crystal & space group & case & measured & theory & remark & result \\
\hline
CuAlSeTe & #9 & - & - & r2SCAN & - & a-axis lattice constant 8.225 Å; lattice parameter b 8.225 Å; lattice constant c 7.033 Å; calculated density 5.062 g/cm³; average distance from each atom to its closest neighbor 2.462 Å; cell angle beta (conventional cell) 125.0 ° \\
V5Se4 & #87 & - & - & HISS & - & D(E) averaged from about 0.4 eV below to about 0.4 eV above EF 0.452 states/eV per atom \\
Ga2Al2PSbAs2 & #6 & - & - & GAM & - & average volume per atom 24.9 Å³/atom \\
SnSi5Ge8 & Cm & - & - & r2SCAN & - & calculated density 4.439 g/cm³; average distance from each atom to its closest neighbor 2.413 Å; a-axis lattice constant 13.23 Å; lattice parameter b 3.986 Å; lattice constant c 11.98 Å; cell angle beta (conventional cell) 95.73 ° \\
Ga5Al3As4Sb4 & Cm & - & - & r²SCAN0 & - & theoretical largest spacing between adjacent energy levels near the Fermi level 1.696 eV; theoretical HOMO-LUMO gap 1.696 eV \\
MgPt6Al & #123 & Mg_Pt^{0} (next to 4 Al and 8 Pt), simulation box of 32 atoms & - & vdW-DF-cx & - & D(E) averaged from about 0.4 eV below to about 0.4 eV above EF 0.637 states/eV per atom \\
AuCu6Sn5 & #187 & V_Sn^{0} (site 3 of 3), simulation box of 36 atoms & - & HSE06 & - & D(E) averaged from about 0.4 eV below to about 0.4 eV above EF 0.303 states/eV per atom \\
HgSbTeI & #8 & (010)-oriented surface, 10.6 Å thick film & - & LDA & - & conduction band minimum below the vacuum level 4.31 eV \\
ordered Sc0.6Ga0.4N & #71 & (010)-oriented surface, 4.4 Å thick film & - & HSE06 & - & theoretical band gap 2.37 eV \\
ZrCoBC & P4/nmm & (100) surface, 8.4 Å film & - & r2SCAN & - & γ_surf 3.03 J/m² \\
Rb2AgCoCl6 & #225 & V_Ag^{0}, simulation box of 40 atoms & - & r²SCAN+rVV10 & doubtful: the moment doesn't fit the electron count, so bands are partly filled on this k-mesh & total spin moment ms of the cell 11.43 Bohr magnetons; largest atomic spin magnetic moment 2.684 Bohr magnetons \\
Ta3Mo3CN3 & #99 & W_Mo (next to 2 N), 1 of 12 replaced & - & TM & - & D(E) averaged from about 0.4 eV below to about 0.4 eV above EF 0.399 states/eV per atom \\
Pd3AsSe & #12 & (001)-oriented surface, 12.8 Å thick film & - & HSEsol & - & theoretical band gap 0.00 eV \\
Ba2MgAu & #160 & (11-20)-oriented surface, 9.5 Å thick film & - & HSE06 & - & D(E) averaged from about 0.2 eV below to about 0.2 eV above EF 0.748 states/eV per atom \\
Cu6InSi & Pmm2 & neutral Si-on-Cu antisite (site 4 of 4), 32-atom cell, from the pure elements & - & r2SCAN & - & defect formation enthalpy ΔHf 0.62 eV \\
HfRu2Si2 & #139 & - & - & rev-vdW-DF2 & - & D(E) averaged from about 0.4 eV below to about 0.4 eV above EF 0.397 states/eV per atom \\
CaYPt2 & #225 & (110)-oriented surface, 7.3 Å thick film & - & r2SCAN & - & γ_surf 1.03 J/m² \\
Rb2ZnGe & #63 & (010)-oriented surface, 7.8 Å thick film & - & vdW-DF2 & doubtful: it includes the strain energy of another functional's geometry & γ_surf 0.47 J/m² \\
Sr2Ca3LaTe6 & #12 & Ba_Sr, 1 of 6 replaced & - & PBEsol & - & substitution energy E_sub 0.02 eV \\
RhAu2Zn3 & P4/mmm & (110) surface, 6.4 Å film & - & r2SCAN & doubtful & D(E) averaged from about 0.2 eV below to about 0.2 eV above EF 0.286 states/eV per atom \\
TaGeSb & #129 & - & - & r2SCAN & - & D(E) averaged from about 0.2 eV below to about 0.2 eV above EF 0.283 states/eV per atom \\
magnesium sulfate & #141 & - & MgSO4 (orthorhombic): density = 2.93 g/cm³ & HSE06 & - & a-axis lattice constant 6.606 Å; lattice constant c 5.666 Å; calculated density 3.233 g/cm³; average distance from each atom to its closest neighbor 1.594 Å; minimum nearest-neighbour distance 1.473 Å \\
PdPtAuZn & #139 & - & - & SG4 & doubtful: it includes the strain energy of another functional's geometry & ΔEf -0.31 eV per atom \\
Ti3Co4Zn & #166 & Hf_Ti (14-fold site), 1 of 12 replaced & - & r2SCAN & - & a-axis lattice constant 4.170 Å; lattice constant c 20.49 Å; mean dopant–neighbour distance over the 14 closest atoms 2.766 Å; relative variation of the volume per atom 1.330 % \\
ScZn2Ga2 & #139 & (100)-oriented surface, 3.9 Å thick film & - & HSE06 & - & workfunction 3.89 eV \\
Ca2LaAu2 & #127 & - & - & r²SCAN+SOC & doubtful: it includes the strain energy of another functional's geometry & ΔEf -0.72 eV per atom \\
Zn4HfSnO8 & P2/m & S substituting for O (next to 2 Sn and 2 Zn), 1 in 16 & - & r2SCAN & - & substitution energy E_sub 2.90 eV \\
ZrNb2Si2C5 & #156 & Al_Si (site 2 of 2), 1 of 8 replaced & - & SevenNet-l3i5 (machine-learned potential) & - & substitution energy E_sub -0.01 eV \\
SrCo2GeP & #107 & (100)-oriented surface, 7.5 Å thick film & - & r²SCAN+rVV10 & - & workfunction 4.02 eV \\
HgIn2PbI2Cl2 & #8 & - & - & PET-OMat-S+D3(BJ) (machine-learned potential) & - & average volume per atom 33.4 Å³/atom \\
Pd2In3 & #164 & Y_Pd, with 16.7% yttrium & - & r2SCAN & - & D(E) averaged from about 0.4 eV below to about 0.4 eV above EF 0.380 states/eV per atom \\
InAl2NP2 & #119 & V_N^{0}, simulation box of 30 atoms & - & HLE17 & - & theoretical HOMO-LUMO gap 0.000 eV \\